## zircon (ZrSiO4), F-on-O substitution (FO), charge 0, spin 1/2, about Cs symmetry, nucleus: Zr with 8 O at 2.12 to 2.31 Å, 3.63 Å from the atom with the most spin
DD-PBE0 on HSE06 geometries results
remark: hardly checked against measurements for such a metal; this charge is never the stable one; much of the isotropic part may be the PAW potential's error; the isotropic part is numerically unsure by about 3 MHz; the orbital term is left out, and may be large; the isotropic part lacks core polarization
isotropic hyperfine parameter a for zirconium-91: -11.5 MHz

## monoclinic zirconium(IV) oxide, N-on-O substitution next to a N-on-O substitution (NO–NO), charge +2, spin 1, on the O site with 3 Zr at a mean 2.09 Å and the O site with 3 Zr at a mean 2.09 Å, about C1 symmetry, nucleus: Zr with 5 O at 2.03 to 2.17 Å and 2 N at 2.23 to 2.38 Å, 2.23 Å from the atom with the most spin
r2SCAN on HSE06 geometries results
remark: the ground state is unsure; the isotropic part is numerically unsure by about 3 MHz; the isotropic part lacks core polarization; in a test radical the isotropic part was over 25% off the all-electron value
isotropic hyperfine parameter a for zirconium-91: 12.0 MHz

## beta-gallium sesquioxide in C2/m, Zr-on-Ga substitution next to a Li-on-Ga substitution (ZrGa–LiGa), charge 0, spin 1/2, on the Ga site with 4 O at a mean 1.84 Å and the Ga site with 6 O at a mean 2.00 Å, about C1 symmetry, nucleus: Zr with 6 O at 1.92 to 2.29 Å, part of the defect, 4.48 Å from the atom with the most spin
r2SCAN on HSE06 geometries results
remark: the isotropic part is numerically unsure by about 3 MHz; the isotropic part lacks core polarization; in a test radical the isotropic part was over 25% off the all-electron value
isotropic hyperfine parameter a for zirconium-91: -0.49 MHz

## ordered Hf0.5Zr0.5O2 in Pc, La-on-Hf substitution next to a F-on-O substitution (LaHf–FO), polar orthorhombic phase, Hf and Zr in alternate (001) planes, charge -1, spin 1/2, on the O site with 1 Hf and 2 Zr at a mean 2.11 Å, about C1 symmetry, nucleus: Zr with 6 O at 2.10 to 2.40 Å and 1 F at 2.16 Å, with the most spin
HSE06 results
remark: hardly checked against measurements for such a metal; much of the isotropic part may be the PAW potential's error; the isotropic part is numerically unsure by about 3 MHz; the orbital term is left out, and may be large; the isotropic part lacks core polarization
isotropic hyperfine parameter a for zirconium-91: 70.1 MHz